Computed values

Calculations on nickel gold arsenide (NiAuAs4) in P21/c, monoclinic with DFT (r2SCAN) yield a density of states at the Fermi level of 0.44 per eV per atom.

Calculations on BaSrCa2Rh in P4/mmm with DFT (r2SCAN) yield an average QTAIM atomic volume of Ba of 36.2 Å³, an average QTAIM atomic volume of Sr of 53.1 Å³, an average QTAIM atomic volume of Ca of 24.6 Å³ and an average QTAIM atomic volume of Rh of 60.6 Å³.

Calculations on CH7F5N6O2S in P-1 with r2SCAN+rVV10 yield a mean Bader charge on carbon atoms of 1.84 e, a mean Bader charge on hydrogen atoms of 0.47 e, a mean Bader charge on oxygen atoms of -0.57 e, a mean Bader charge on nitrogen atoms of -0.70 e, a mean Bader charge on sulfur atoms of 3.61 e and a mean Bader charge on fluorine atoms of -0.69 e.

Calculations on Rb3LaSb2O8 in P-3m1, trigonal with r2SCAN + SOC yield a r2SCAN band gap with spin-orbit coupling of 3.55 eV.

With DFT (r2SCAN), we obtain for Ca3Rh2Zn intermetallic in R-3c, rhombohedral a density of states at the Fermi level of 0.39 per eV per atom.

Calculations on Y2Re3Al intermetallic in P63/mmc, hexagonal with DFT (r2SCAN) yield a mean atomic volume of 18.6 Å³/atom.

With DFT (r2SCAN), we obtain for Mg6Ga3Sn in P21/c a mean Bader charge on magnesium atoms of 1.42 e, a mean Bader charge on gallium atoms of -2.13 e and a mean Bader charge on tin atoms of -2.14 e.

With DFT (r2SCAN), we obtain for Sc6GeAs2Te3 in C2/m, monoclinic a shortest Sc–Ge distance of 2.69 angstrom, a shortest Sc–As distance of 2.71 angstrom and a shortest Sc–Te distance of 2.98 angstrom.